Compound, Space group, Case, Functional, Remark, Result
AgPtAu6, "I4/mmm, #139", +2.25% equibiaxial strain in (110), r2SCAN+rVV10, doubtful, N(E) within ~0.2 eV of EF 0.289 states/eV per atom
Hf2V3Co, "R-3m, #166", 5 GPa, SCAN, -, N(E) within ~0.2 eV of EF 0.730 states/eV per atom
Fe3Co4Ge, "P4/mmm, #123", -, PBEsol+SOC, -, N(E) within ~0.2 eV of EF 0.786 states/eV per atom; maximum local spin moment 2.763 μB; largest single-atom μ_orb (magnitude) 0.070 μB
Ga2Al2N3P, "R3m, #160", +0.5% equibiaxial strain in (0001), PBEsol, -, N(E) within ~0.2 eV of EF 0.108 states/eV per atom; energy relative to the unstrained structure 0.397 meV atom⁻¹; ⟨σ∥⟩ (tension positive) 1.196 GPa
MnAuCoGe, "F-43m, #216", -, r2SCAN-L, -, N(E) within ~0.2 eV of EF 0.610 states/eV per atom; average Fermi velocity 3.552 10⁵ m/s; DOS spin polarization near EF -50.14 %; maximum local spin moment 3.861 μB
Hf2Si3N5, "I4/mmm, #139", -, r2SCAN, -, N(E) within ~0.2 eV of EF 0.179 states/eV per atom
Ti2TaRu, "Ama2, #40", -, MGGAC, -, N(E) within ~0.2 eV of EF 0.940 states/eV per atom
MoOs3, "Pmmn, #59", -, PBEsol, -, N(E) within ~0.2 eV of EF 0.769 states/eV per atom